At the r²SCAN level, Nb3TiCu3O11 [R-3c] shows a net magnetization of 0.0 Bohr magnetons per atom.
According to r²SCAN, Tl2MoO6 [Aea2] has a net magnetization of 0.0 Bohr magnetons per atom.
At the r²SCAN level, Nd4Si2O7Te2S [I41/amd] (remark: 4f moments left out) shows a net magnetization of 0.0 Bohr magnetons per atom.
At the r2SCAN+rVV10 level, Nb3Tl5Se6 [P31m] shows a net magnetization of 0.0 Bohr magnetons per atom.
At the r²SCAN level, Zr2InN2 [R3m] shows a net magnetization of 0.0 Bohr magnetons per atom.
According to r²SCAN, Ti2HoNaO6 [P21/m] (remark: 4f moments left out) has a net magnetization of 0.0 Bohr magnetons per atom.
At the r2SCAN+rVV10 level, In14NbTe14 [P-1] (remark: the magnetic order is undecided) shows a net magnetization of 0.1 Bohr magnetons per atom.
According to r2SCAN+rVV10, SnMgTe2 [R-3m] has a net magnetization of 0.0 Bohr magnetons per atom.
At the r²SCAN level, Ba3Ru2O12 [C2/m] shows a net magnetization of 0.1 Bohr magnetons per atom.
According to r²SCAN, RbSc4Zr3N8 [P2/m] has a net magnetization of 0.0 Bohr magnetons per atom.
According to HSE, MgSn(BO3)2 [R-3] has a net magnetization of 0.0 Bohr magnetons per atom.
At the HSE level, Ga18La6Ca5O6SeS36 [P1] shows a net magnetization of 0.0 Bohr magnetons per atom.
According to r²SCAN, UBC [I41/amd] has a net magnetization of 0.0 Bohr magnetons per atom.
At the r2SCANh level, Ni2O3 (nickel(III) oxide) [R-3] shows a net magnetization of 0.0 Bohr magnetons per atom.
According to r²SCAN, HfZrO4 (HZO) [Cmmm] has a net magnetization of 0.0 Bohr magnetons per atom.
According to r2SCAN+rVV10, Zr7As8 [Fm-3m] has a net magnetization of 0.0 Bohr magnetons per atom.
At the HSE level, Sn4ZrAl2O13 [P2/m] shows a net magnetization of 0.0 Bohr magnetons per atom.
According to r²SCAN, Mo10Ti3KS26 [P-6] (remark: the magnetic order is undecided) has a net magnetization of 0.1 Bohr magnetons per atom.
At the r2SCAN+U level, SnMnLi2O4 [P41] shows a net magnetization of 0.0 Bohr magnetons per atom.
According to r²SCAN, Pt3Fe26 [I4/mmm] (remark: the magnetic order is undecided) has a net magnetization of 2.4 Bohr magnetons per atom.
At the r²SCAN level, AgTa2 [C2/m] shows a net magnetization of 0.0 Bohr magnetons per atom.
According to r²SCAN, Au4Ca2K [I4/mmm] has a net magnetization of 0.0 Bohr magnetons per atom.
At the HSEsol level, Pb8Zr7TcO24 [R3] shows a net magnetization of 0.1 Bohr magnetons per atom.
At the HSE level, MgCN2 (magnesium cyanamide) [R-3m] shows a net magnetization of 0.0 Bohr magnetons per atom.